Simulation summary

Zr [P6_3/mmc, no. 194], vacancy-trapped boron, B next to 6 Zr, including the vacancy's formation, B taken from α-rhombohedral B by r2SCAN+rVV10 on rescaled r2SCAN geometries (remark: not checked against measurements; a site further from the vacancy may bind it more) => solution energy without ZPE correction 1.82 eV
aqueous cleavage of the Si-Si bond of SiH2-SiH2 in the ring SiH2(SiH2)4 (a cluster model of amorphous silicon) by water, 3 further explicit waters, in pure water, direct path with no adduct by PBE0-D3(BJ)/SMD//B3LYP-D4 (remark: this method missed its lab check; the change with temperature is unreliable) => log10 of the Eyring rate constant per bond (s⁻¹) in pure water at 80 °C -5.1, log10 of the Eyring rate constant per bond (s⁻¹) in pure water at 160 °C -3.3
cubic Y2O3 [Ia-3, no. 206], substitutional vanadium on the yttrium site, in its lowest form at each charge by DD-r2SCAN (remark: the supercell may bias an open shell's anisotropy; not checked against measurements) => lowest principal value of the elastic dipole tensor for q = -1, EF = E_VBM (positive = expansive) -5.6 eV, elastic dipole tensor, middle principal component, q = -1, EF at VBM, positive if the defect expands the lattice -5.6 eV, most positive principal value of the elastic dipole tensor for charge state -1, Fermi level pinned at the VBM (positive for an expansive defect) -2.6 eV
TiC [Fm-3m], Rh migration by the vacancy mechanism, on Ti's site, paired with a vacancy of Ti, rich limits set by the pure elements or spontaneous vacancies, ignoring other compounds by r²SCAN (remark: this method missed its lab check; an upper bound; a lower path may be missing; diffusion in real samples may be far faster) => Ti-rich activation energy for diffusion via equilibrium vacancies 9.57 eV, C-rich activation energy for diffusion via equilibrium vacancies 8.77 eV
*CH2CCHCCH → *CH2CCH + *CHC on the Al-terminated (100) facet of NiAl by rev-vdW-DF2 (remark: this method missed its lab check) => Ea from the adsorbed reactant 1.37 eV, energy of the activated complex relative to the reactant in the gas phase -3.17 eV
(101)-oriented alpha-cristobalite SiO2 with a silanol number of 4.9 OH/nm2 (all single silanols), reaction O-H* + Ta(NtBu)(NMe2)3 → O-Ta(NtBu)(NMe2)2* + HNMe2 (first ligand exchange), 1.63 nm² cell by r2SCAN+rVV10 (remark: not checked against measurements) => reactant adsorption energy (negative if bound) -1.19 eV, reaction energy from separated reactants to separated products -1.44 eV, final-state energy with the by-product desorbed, referenced to the isolated reactants (best site found) -1.67 eV, ΔE_rxn from separated reactants to products still adsorbed on the surface -2.44 eV, energy of desorption of the volatile reaction product 1.00 eV
Rh [Fm-3m, no. 225], tin atoms randomly occupying rhodium lattice sites, 12.0 per 100 lattice sites by GGA-PBEsol => rms displacement u_rms of atoms from their lattice sites 0.09 Å, largest principal strain against the perfect crystal at equal volume, in any cell, uncertain by up to 2 points 0.3 %
InAs (space group F-43m) doped with 2.8×10²⁰ cm⁻³ Ca occupying 1.56% of the In sublattice, periodic array of neutral dopants, at the undoped r2SCAN+rVV10 lattice, no spin-orbit coupling by r²SCAN (remark: not checked against measurements) => scattering potential of the dopant for valence band holes (product of cell volume and r.m.s. matrix element, wave vector change 0.45 Å⁻¹, 0.17 eV from the band edge) 29 eV Å³
amorphous gallium zinc oxide with an atomic Ga:Zn ratio of 1:5, Zn atom (bonded to 4 O; 2.36 Å from the defect) at an O vacancy (charge 0; the missing O was bonded to 1 Ga and 3 Zn; nearest metals Zn at 1.6 Å, Ga at 1.6 Å, Zn at 2.4 Å, Zn at 2.4 Å and Ga at 3.2 Å) by r²SCAN (remark: not checked against measurements; a learned potential made the glass; with the core hole its sign may differ) => Zn 1s XPS binding energy shift (initial-state approximation) referenced to the mean of all Zn sites in the defect-free film 0.28 eV, defect-induced initial-state shift in the Zn 1s binding energy of the same atom 0.02 eV
gaseous Co(SiCl3)(CO)4, name: tetracarbonyl(trichlorosilyl)cobalt by binary-encounter-Bethe (BEB) theory on G0W0 levels//ωB97X-D3(BJ) (remark: not checked against measurements) => Maxwellian electron-impact ionization rate coefficient at Te = 2 eV 4.5e-16 m³/s, Maxwellian electron-impact ionization rate coefficient at Te = 3 eV 3.9e-15 m³/s, Maxwellian electron-impact ionization rate coefficient at Te = 5 eV 2.8e-14 m³/s, Maxwellian electron-impact ionization rate coefficient at Te = 10 eV 1.6e-13 m³/s
otherwise H-covered InN(000-1), reaction CH3* + H* → CH4(g) (recombinative desorption) at two neighbouring top atoms (N-CH3 and N-H), H on three top atoms in four, 1.30 nm² cell by rev-vdW-DF2//r2SCAN+rVV10 (remark: r2SCAN+rVV10 missed its lab check on barriers; a higher saddle may lie on the way; a spin crossing wasn't calculated; its electronic state is in doubt; the saddle covers only part of the step) => activation energy 3.84 eV, ΔE‡_rev (adsorbed products) 0.31 eV
intact Al-O bond near the interface of amorphous Al2O3 on single-layer MoS2, 2.1 Å into the amorphous Al2O3 from interface 1, total charge 0, reaction: among the atoms of Al-O + HF, a step that breaks Al-O, Al-O, Al-O and O-H and forms Al-O, Al-O and O-H by r2SCAN+rVV10 (remark: one path at one site in one model; a more direct path may be much lower; may include a change elsewhere in the stack; not checked against measurements) => forward barrier height 0.47 eV, Ea,rev 0.77 eV
second intermediate in the aqueous oxidation of the Si-Si bond of Si(SiH3)F2-SiH3 (a cluster model of silicon) by HO2⁻, 1 further explicit water, etchant at 1 mol/L, multistep oxidation; at this point: with the bond whole by ωB97M-V/SMD//B3LYP-D4 => Si(central)–Si(leaving) Wiberg index 0.89, central Si atomic charge (IAO) 1.10 e, net atomic charge of the leaving Si from IAO population analysis 0.49 e
extra nickel atom in a low-density model of amorphous SiO2, mean over cells' lowest sites by r²SCAN (remark: not checked against measurements; the glass is a bond-switching model) => (2+/+) defect level above the top of the valence band 1.31 eV, (+/0) defect level above the top of the valence band 3.86 eV, (0/-) defect level above the top of the valence band 4.97 eV
fluorinated hexagonal (wurtzite) ZnO(10-10) with a surface F density of 11.9 nm⁻², Cl atom (bonded to 2 Zn of the surface) of reacted SiH2Cl2 (split into ClFH2Si (with F from the slab, with no bond to the surface) and Cl (on Zn)), coverage 0.75 per nm² by r2SCAN ΔSCF on r2SCAN+rVV10 geometries (remark: its lab check passed, but had no case like this; the surface is metastable, as it has a lower form; other products may be lower) => EB(Cl 2p3/2) (adsorbate-free surface E_vac = 0, calibrated to one experimental line) 205.39 eV
Ti substituting for Sc at the coincidence interface of Al3Sc(111) with Ru(0001), one solute atom per 0.87 nm², matched at 3:13 surface cells, rotated by 16.1°, Ru strained by 2.7% and 2.7% by r²SCAN (remark: this method missed its lab check; an idealized interface, with no sites tried inside the Ru; the conductor would break within itself first) => Rice-Wang embrittlement energy per solute atom, signed negative for embrittlers and positive for cohesion enhancers, solute ending up on the Ru fracture surface 1.79 eV, W_sep(segregated) − W_sep(clean), solute on the Ru free surface 0.33 J/m^2
MgO [Fm-3m, no. 225], fluorine–boron defect pair (F_{O}–B_{Mg}), charge 0, atom: F with 3 Mg at 1.86 to 1.98 Å, part of the defect by HSE06 ΔSCF on r2SCAN geometries (remark: such values missed their lab check, which had only other elements) => ΔEB(F 1s) relative to F_O (q = +1) -2.03 eV
H2PO4⁻-induced Si–O bond scission in Si(CH3)2(OH)–OSiH3 (low-k OSG cluster model) in aqueous solution, 3 further explicit waters, etchant at 1 mol/L, associative path by B3LYP-D4/C-PCM (remark: this method missed its lab check) => rise in G at 25 °C evaluated between the same two points as the ωB97M-V barrier 101.4 kJ/mol
gas-phase dissociative ionization e⁻ + Mo(CO)4(py) → Mo(CO)3(py)⁺ + CO + 2 e⁻, py: pyridine by PBE0-D3(BJ)//ωB97X-D3(BJ) (remark: not checked against measurements) => thermochemical threshold at 0 K 8.53 eV
initially clean Si(111)-(2×2) adatom–rest-atom surface after adsorption of 19.5 F atoms per nm², removal of one surface atom as SiF4(g), 1.53 nm² cell by RPBE//r2SCAN+rVV10 (remark: not checked against measurements; a rebuilt layer, which a real surface needn't reach; an upper bound) => lowest-energy removal cost among the sites examined, any ligands taken off the surface 0.17 eV
layered hexagonal (held flat) GaN with Zn on 16.7% of the cation sites and Zr on 16.7% of the cation sites, clamped to the wurtzite phase's (0001) plane at -2% biaxial strain, one quasi-random Ga32Zn8Zr8N48 cell by r2SCAN+rVV10 => cell volume divided by the number of cation sites 23.35 Å^3, c/a ratio 1.643, mean in-plane stress (tensile positive) -23.5 GPa
(10-14) NiCl2 with one additional NiCl2 unit, reaction Ni(Me2amd)2* → Ni(Me2amd)2(g) (Me2amd = N,N'-dimethylacetamidinate) at the added Ni atom (originally bonded to 4 Cl), 1.44 nm² cell by r2SCAN+rVV10 (remark: not checked against measurements; another spin state is close in energy) => desorption energy of the volatile etch product 2.66 eV
the reactant complex of the gas-phase ligand exchange RhF6 + BCl3 → RhClF5 + BCl2F, quartet by ωB97X-D3(BJ) => distance between the B and F atoms that become bonded in the reaction 1.41 Å, MBO of the B–F bond that forms in the reaction 0.86
Pd on Ta's site in amorphous Ta50N32O18, mean over sites by PBEsol on r2SCAN geometries (remark: not checked against measurements; a learned potential made the glass; some hops end in hardly any well; sites were chosen for an easy hop of the host's atom) => hopping barrier to a neighbouring vacant Ta site 1.83 eV
metathesis reaction SiCl(CH2CH3)2(CH3) + Zn(C2H5)2 → SiCl(CH2CH3)3 + Zn(C2H5)(CH3) in the gas phase by ωB97X-D3(BJ) => r(Si–C) of the reacting bond in the first reactant 1.86 Å, Mayer bond order of the reacting Si-C bond in the first reactant 1.17, atomic charge of Si in the first reactant from Hirshfeld population analysis 0.38 e, Zn–C interatomic distance for the bond undergoing reaction in the second reactant 1.96 Å, Zn–C Mayer bond order in the second reactant (reacting bond) 0.97, Hirshfeld (stockholder) charge of zinc in the second reactant 0.48 e
3-atom zinc nucleus on the surface of monolayer MoS2, lowest flat-lying form by r2SCAN+rVV10 => shortest Zn-Zn distance in the cluster 2.62 Å, shortest bond length to surface S 2.87 Å, sum of the Bader charges of the cluster atoms 0.43 e, cluster net spin magnetic moment from Hirshfeld analysis 0.0 Bohr magnetons, cluster adhesion energy referenced to the unrelaxed gas-phase cluster in its supported shape (positive means bound) 0.97 eV
PbZrO3 [Pbam, no. 55], substitutional rhenium on the lead site (Re_{Pb}), on the 4h site with 8 O neighbours at a mean 2.73 Å by HSE => minimum Re–O interatomic distance in charge state +2 1.99 Å, rhenium displacement from the lattice site in the +2 charge state 0.60 Å, minimum Re–O interatomic distance in charge state 0 2.00 Å, rhenium displacement from the lattice site in the 0 charge state 1.31 Å, minimum Re–O interatomic distance in charge state -2 2.05 Å, rhenium displacement from the lattice site in the -2 charge state 1.48 Å
clean (001) surface of tetragonal, β-Mo2N-structured W2N, ordered monolayer of the carboxylic acid C19H38O2 (R-COOH → RCOO* + ½ H2, R = octadecyl), 3.64 molecules per nm², 2 per cell by rev-vdW-DF2 => tail gauche bond count 0 per cell, mean number of surface anchoring bonds 2 per molecule, mean bonding distance between oxygen in the molecule and tungsten in the surface 2.11 Å
monoclinic HfO2 [P21/c], Y on Hf's site next to Y on Hf's site, charge -1, spin 1/2, about C1 symmetry, nucleus: O with 2 Hf at 1.99 to 2.12 Å and 1 Y at 2.17 Å, 2.9 Å from the atom with the most spin by HSE (remark: a lower, rearranged state exists) => isotropic hyperfine parameter a for ¹⁷O -6.12 MHz, ¹⁷O anisotropic HFCC A_aniso (A∥ = A_iso + 2A_aniso) -5.01 MHz, ¹⁷O quadrupole coupling constant -1.19 MHz, quadrupole asymmetry parameter 0.48, Voronoi spin population of the atom 0.027 electrons, atomic s spin population ρs (PAW sphere) 0.001 electrons
4-cation-layer (0001) free-standing slab of La2O3 in the hexagonal P-3m1 phase, indexed on a 3.9 × 3.9 × 6.1 Å cell, 2×2 cell, with 5 HF taken up on each face per 53 Å² cell by r2SCAN+rVV10 (remark: not checked against measurements; the film left that phase as it relaxed, and what it became depends on the search; the phase may yet survive in DFT) => average surface M–F_3c bond length 2.49 Å, mean Bader charge of 3-coordinate fluorine at the surface -0.81 e, average surface M–O_4c bond length 2.57 Å, mean Bader charge of 4-coordinate oxygen at the surface -1.38 e, average M–OH bond length for surface OH coordinated to 2 cations 2.47 Å, mean Bader charge qB of surface OH species shared by 2 metal centres -0.75 e
Zn monomer on bare GaAs(110) by HSE06//r2SCAN+rVV10 (remark: the same calculation in r2SCAN+rVV10 missed its lab check on barriers) => minimum activation energy for surface diffusion by hopping 0.597 eV, surface migration energy by the hopping mechanism, second easiest direction 0.605 eV
amorphous InGaZnO4, reaction In-O + HF → In-F + H-O of one molecule with one In-O bond, at one 2.15 Å bond picked as typical, with the attacked In bonded to 5 O, and the leaving O to 1 Ga, 1 Zn and 2 In at angles of 105°, 106° and 120° to the bond by PBE0-D3(BJ) on r2SCAN+rVV10 geometries (remark: a learned potential made the glass; the molecule falls apart with no barrier; the attacked bond doesn't fully break) => calculated Γ-point band gap of the product supercell 3.25 eV